First-principles data

DFT (r2SCAN) predicts that Li2VF6 (space group P42/mnm) has a r2SCAN BTE mean free path Λ_50 at 50% thermal conductivity accumulation at 300 K of 5.6 nm and a four-phonon contribution to the total scattering rate of heat-carrying phonons at 300 K (BTE, r2SCAN) of 13.2 %. r2SCAN+rVV10 predicts that Sn3Te4 (space group R-3m, #166) has a r2SCAN BTE mean free path Λ_50 at 50% thermal conductivity accumulation at 300 K of 18.3 nm and a four-phonon contribution to the total scattering rate of heat-carrying phonons at 300 K (BTE, r2SCAN) of 8.6 %. DFT (r2SCAN) predicts that LiTl5O8 (space group F-43m, #216) has a r2SCAN BTE mean free path Λ_50 at 50% thermal conductivity accumulation at 300 K of 24.6 nm and a four-phonon contribution to the total scattering rate of heat-carrying phonons at 300 K (BTE, r2SCAN) of 8.2 %. r2SCAN+rVV10 gives LiBa2AlSi2 (space group Ibam, #72) a r2SCAN BTE mean free path Λ_50 at 50% thermal conductivity accumulation at 300 K of 63.4 nm and a four-phonon contribution to the total scattering rate of heat-carrying phonons at 300 K (BTE, r2SCAN) of 7.0 %. DFT (r2SCAN) gives CaAgAs (space group P-62m, #189) a r2SCAN BTE mean free path Λ_50 at 50% thermal conductivity accumulation at 300 K of 19.8 nm and a four-phonon contribution to the total scattering rate of heat-carrying phonons at 300 K (BTE, r2SCAN) of 12.0 %. DFT (r2SCAN) gives double perovskite Sr2GdRuO6 a r2SCAN BTE mean free path Λ_50 at 50% thermal conductivity accumulation at 300 K of 26.7 nm and a four-phonon contribution to the total scattering rate of heat-carrying phonons at 300 K (BTE, r2SCAN) of 11.0 %. DFT (r2SCAN) gives Gd3AlO6 (space group Cmc2_1, #36) a r2SCAN BTE mean free path Λ_50 at 50% thermal conductivity accumulation at 300 K of 59.8 nm and a four-phonon contribution to the total scattering rate of heat-carrying phonons at 300 K (BTE, r2SCAN) of 7.0 %. DFT (r2SCAN) gives V5S8 (space group C2/m) a r2SCAN BTE mean free path Λ_50 at 50% thermal conductivity accumulation at 300 K of 44.1 nm and a four-phonon contribution to the total scattering rate of heat-carrying phonons at 300 K (BTE, r2SCAN) of 9.7 %. r2SCAN+rVV10 predicts that dehydroxylated pyrophyllite (Al2Si4O11) (space group P-1) has a r2SCAN BTE mean free path Λ_50 at 50% thermal conductivity accumulation at 300 K of 8.5 nm, a κ_L (avg., isotopically pure, 300 K, r2SCAN-BTE) of 7.48 W m⁻¹ K⁻¹ and a four-phonon contribution to the total scattering rate of heat-carrying phonons at 300 K (BTE, r2SCAN) of 21.7 %. DFT (r2SCAN) predicts that ZnMnCr4S8 (space group F-43m, #216) has a r2SCAN BTE mean free path Λ_50 at 50% thermal conductivity accumulation at 300 K of 177.2 nm and a four-phonon contribution to the total scattering rate of heat-carrying phonons at 300 K (BTE, r2SCAN) of 5.0 %. DFT (r2SCAN) predicts that 14H-SiC has a r2SCAN BTE mean free path Λ_50 at 50% thermal conductivity accumulation at 300 K of 540.6 nm, a κ_L (avg., isotopically pure, 300 K, r2SCAN-BTE) of 382.43 W m⁻¹ K⁻¹ and a four-phonon contribution to the total scattering rate of heat-carrying phonons at 300 K (BTE, r2SCAN) of 1.1 %. DFT (r2SCAN) gives SrAl2O4 (space group P21/c) a r2SCAN BTE mean free path Λ_50 at 50% thermal conductivity accumulation at 300 K of 19.1 nm and a four-phonon contribution to the total scattering rate of heat-carrying phonons at 300 K (BTE, r2SCAN) of 11.9 %. r2SCAN+rVV10 gives Tl2Hg5Te8 (space group I-4m2, #119) a r2SCAN BTE mean free path Λ_50 at 50% thermal conductivity accumulation at 300 K of 14.9 nm and a four-phonon contribution to the total scattering rate of heat-carrying phonons at 300 K (BTE, r2SCAN) of 43.9 %. r2SCAN+rVV10 gives CuGePS (space group R3m, #160) a r2SCAN BTE mean free path Λ_50 at 50% thermal conductivity accumulation at 300 K of 178.9 nm and a four-phonon contribution to the total scattering rate of heat-carrying phonons at 300 K (BTE, r2SCAN) of 13.2 %. r2SCAN+rVV10 predicts that ScGeTe4 (space group Cmc2_1, #36) has a r2SCAN BTE mean free path Λ_50 at 50% thermal conductivity accumulation at 300 K of 18.2 nm and a four-phonon contribution to the total scattering rate of heat-carrying phonons at 300 K (BTE, r2SCAN) of 9.7 %. DFT (r2SCAN) predicts that HgCrTeO6 (space group C2/c) has a r2SCAN BTE mean free path Λ_50 at 50% thermal conductivity accumulation at 300 K of 19.8 nm and a four-phonon contribution to the total scattering rate of heat-carrying phonons at 300 K (BTE, r2SCAN) of 9.2 %. r2SCAN+rVV10 predicts that GaGe2Sb (space group I-42d, #122) has a r2SCAN BTE mean free path Λ_50 at 50% thermal conductivity accumulation at 300 K of 230.8 nm, a four-phonon contribution to the total scattering rate of heat-carrying phonons at 300 K (BTE, r2SCAN) of 9.4 % and a relative increase in κ_ph at T = 300 K with all elements monoisotopic (r²SCAN including dispersion forces) of 3.84 %. r2SCAN+rVV10 predicts that YWN2 (space group Pnma, #62) has a r2SCAN BTE mean free path Λ_50 at 50% thermal conductivity accumulation at 300 K of 57.8 nm and a four-phonon contribution to the total scattering rate of heat-carrying phonons at 300 K (BTE, r2SCAN) of 2.8 %. r2SCAN+rVV10 gives Cd2Sn2Sb3As (space group C2, #5) a r2SCAN BTE mean free path Λ_50 at 50% thermal conductivity accumulation at 300 K of 153.7 nm and a four-phonon contribution to the total scattering rate of heat-carrying phonons at 300 K (BTE, r2SCAN) of 18.3 %. DFT (r2SCAN) predicts that Ce2OS2 (space group P2_1/c, #14) has a r2SCAN BTE mean free path Λ_50 at 50% thermal conductivity accumulation at 300 K of 39.4 nm and a four-phonon contribution to the total scattering rate of heat-carrying phonons at 300 K (BTE, r2SCAN) of 3.3 %. r2SCAN+rVV10 gives Ag2HgSnTe4 (space group I-42m, #121) a r2SCAN BTE mean free path Λ_50 at 50% thermal conductivity accumulation at 300 K of 30.9 nm and a four-phonon contribution to the total scattering rate of heat-carrying phonons at 300 K (BTE, r2SCAN) of 39.6 %. r2SCAN+rVV10 gives GdTe3 (space group Cmcm) a r2SCAN BTE mean free path Λ_50 at 50% thermal conductivity accumulation at 300 K of 13.0 nm and a four-phonon contribution to the total scattering rate of heat-carrying phonons at 300 K (BTE, r2SCAN) of 15.3 %. r2SCAN+rVV10 predicts that Ge3Te4 (space group R-3m, #166) has a r2SCAN BTE mean free path Λ_50 at 50% thermal conductivity accumulation at 300 K of 10.7 nm and a four-phonon contribution to the total scattering rate of heat-carrying phonons at 300 K (BTE, r2SCAN) of 9.5 %. r2SCAN+rVV10 gives PbCu2CdTe3S (space group Cm, #8) a r2SCAN BTE mean free path Λ_50 at 50% thermal conductivity accumulation at 300 K of 58.3 nm and a four-phonon contribution to the total scattering rate of heat-carrying phonons at 300 K (BTE, r2SCAN) of 16.5 %. DFT (r2SCAN) predicts that Sc3MoO6 (space group R-3) has a r2SCAN BTE mean free path Λ_50 at 50% thermal conductivity accumulation at 300 K of 64.4 nm and a four-phonon contribution to the total scattering rate of heat-carrying phonons at 300 K (BTE, r2SCAN) of 2.6 %. DFT (r2SCAN) predicts that Cu2CdIn2Se5 (space group Cm, #8) has a r2SCAN BTE mean free path Λ_50 at 50% thermal conductivity accumulation at 300 K of 182.2 nm and a four-phonon contribution to the total scattering rate of heat-carrying phonons at 300 K (BTE, r2SCAN) of 21.1 %. r2SCAN+rVV10 gives Sc2GeSe (space group R-3m, #166) a r2SCAN BTE mean free path Λ_50 at 50% thermal conductivity accumulation at 300 K of 26.4 nm and a four-phonon contribution to the total scattering rate of heat-carrying phonons at 300 K (BTE, r2SCAN) of 9.0 %. DFT (r2SCAN) predicts that La2AlTe (space group Cmcm, #63) has a r2SCAN BTE mean free path Λ_50 at 50% thermal conductivity accumulation at 300 K of 40.9 nm and a four-phonon contribution to the total scattering rate of heat-carrying phonons at 300 K (BTE, r2SCAN) of 14.4 %. r2SCAN+rVV10 predicts that ZrAsTe (space group Immm, #71) has a r2SCAN BTE mean free path Λ_50 at 50% thermal conductivity accumulation at 300 K of 49.0 nm and a four-phonon contribution to the total scattering rate of heat-carrying phonons at 300 K (BTE, r2SCAN) of 3.8 %. r2SCAN+rVV10 predicts that C (space group Immm, #71) has a r2SCAN BTE mean free path Λ_50 at 50% thermal conductivity accumulation at 300 K of 558.8 nm, a κ_L (avg., isotopically pure, 300 K, r2SCAN-BTE) of 89.10 W m⁻¹ K⁻¹, a four-phonon contribution to the total scattering rate of heat-carrying phonons at 300 K (BTE, r2SCAN) of 0.8 % and a relative increase in κ_ph at T = 300 K with all elements monoisotopic (r²SCAN including dispersion forces) of 1.82 %. r2SCAN+rVV10 gives NdScTe3 (space group Cmcm, #63) a r2SCAN BTE mean free path Λ_50 at 50% thermal conductivity accumulation at 300 K of 10.5 nm and a four-phonon contribution to the total scattering rate of heat-carrying phonons at 300 K (BTE, r2SCAN) of 10.9 %. DFT (r2SCAN) gives Er2GaTe (space group Cmcm, #63) a r2SCAN BTE mean free path Λ_50 at 50% thermal conductivity accumulation at 300 K of 43.4 nm and a four-phonon contribution to the total scattering rate of heat-carrying phonons at 300 K (BTE, r2SCAN) of 6.9 %.